Calculated properties

MgZn2SSe2 [Cmc21, No. 36] was studied in DFT-PBEsol, where its crystal density equals 4.252 g cm⁻³, its mean distance to the closest neighbouring atom equals 2.385 Å, its a equals 11.92 Å, its lattice constant b equals 6.917 Å, its cell parameter along the c axis equals 6.537 Å and its average nearest-neighbor distance at the 4-coordinate Zn site equals 2.413 Å.
Within DFT (r2SCAN), the radium chromium sulfide RaCrS2 [P4/nmm, No. 129] (AFM stacking of FM (100) layers) is found to have a crystal density of 5.592 g cm⁻³ and a mean distance to the closest neighbouring atom of 2.646 Å.
Within DFT (r2SCAN), Li2Ba7Sn2P12O40 [P-1, No. 2] is found to have a crystal density of 4.018 g cm⁻³, a mean distance to the closest neighbouring atom of 1.681 Å, an a of 7.590 Å, a lattice constant b of 7.839 Å, a cell parameter along the c axis of 15.96 Å and an average nearest-neighbor distance at the 6-coordinate Sn site of 2.653 Å.
the Ag-In-Sn compound Ag3In4Sn [P4mm, No. 99] was studied in DFT (r2SCAN), where its crystal density equals 8.452 g cm⁻³, its mean distance to the closest neighbouring atom equals 3.058 Å, its a equals 3.160 Å, its cell parameter along the c axis equals 17.73 Å and its average distance from the Ag site to its first coordination shell equals 3.099 Å.
Within DFT (r2SCAN), the Mg-Ni-Zn compound MgNiZn10 [Imm2, No. 44] is found to have a crystal density of 7.303 g cm⁻³, a mean distance to the closest neighbouring atom of 2.577 Å, an a of 8.239 Å, a lattice constant b of 8.543 Å, a cell parameter along the c axis of 4.760 Å and an average nearest-neighbor distance at the 12-coordinate Mg site of 2.763 Å.
Within DFT (r2SCAN), TiW3CN3 [P3m1, No. 156] is found to have a crystal density of 13.35 g cm⁻³, a mean distance to the closest neighbouring atom of 2.141 Å, an a of 2.927 Å, a cell parameter along the c axis of 10.95 Å and an average nearest-neighbor distance at the 6-coordinate W site of 2.194 Å.
the Cr-V-Al compound CrVAl [I4mm, No. 107] was studied in DFT-PBEsol, where its crystal density equals 5.495 g cm⁻³, its mean distance to the closest neighbouring atom equals 2.484 Å, its a equals 3.023 Å, its cell parameter along the c axis equals 8.594 Å and its average nearest-neighbor distance at the 12-coordinate Cr site equals 2.667 Å.
the rubidium manganese hydride Rb3MnH6 [Fm-3m, No. 225] was studied in DFT (r2SCAN), where its crystal density equals 3.211 g cm⁻³, its mean distance to the closest neighbouring atom equals 2.054 Å, its a equals 8.691 Å and its average nearest-neighbor distance at the 6-coordinate Mn site equals 1.660 Å.
Within DFT (r2SCAN), pyrochlore bismuth pyrostannate (under uniaxial strain of -2% in the [110] direction) is found to have a crystal density of 8.533 g cm⁻³, a mean distance to the closest neighbouring atom of 2.122 Å, a shortest Sn–X distance (X in the first shell) of 2.041 Å, a first-shell Sn bond distance (max.) of 2.080 Å and a mean transverse strain ε_trans of 0.623 %.
Within DFT-PBEsol, the Fe-Ir-Pd-Mn compound FeIrPdMn [I-4m2, No. 119] is found to have a crystal density of 12.91 g cm⁻³, a mean distance to the closest neighbouring atom of 2.619 Å, an a of 3.851 Å, a cell parameter along the c axis of 7.101 Å and an average nearest-neighbor distance at the 12-coordinate Ir site of 2.654 Å.
SnNi4S4 [I-42m] was studied in DFT (r2SCAN), where its crystal density equals 5.423 g cm⁻³, its mean distance to the closest neighbouring atom equals 2.257 Å, its a equals 5.200 Å, its cell parameter along the c axis equals 10.91 Å and its average nearest-neighbor distance at the 10-coordinate Sn site equals 2.561 Å.
the nickel antimonide Ni7Sb [P-6m2, No. 187] was studied in DFT-PBEsol, where its crystal density equals 9.679 g cm⁻³, its mean distance to the closest neighbouring atom equals 2.477 Å, its a equals 5.062 Å, its cell parameter along the c axis equals 4.117 Å and its average nearest-neighbor distance at the 12-coordinate Sb site equals 2.547 Å.